Within PBE0@PBE, ferroelectric TaLiO$_3$ (space group R3c, no. 161) (+1% equibiaxial strain in (0001)) is found to have a calculated energy gap of 6.2 eV. As measured, unstrained TaLiO3 (R3c) has a band gap of 4.7 eV.
monoclinic ZrHfS$_4$ (space group P2/m, no. 10) was studied in PBE0@PBE, where its calculated energy gap equals 2.3 eV.
SnCdO2 (space group Cm) (on the lattice of SnGeO2) was studied in PBE0@PBE, where its calculated energy gap equals 1.9 eV.
Within DFT (PBEsol), Al3As2Sb (space group Cm) (on the lattice of Ga3As2Sb) is found to have a calculated energy gap of 0.9 eV.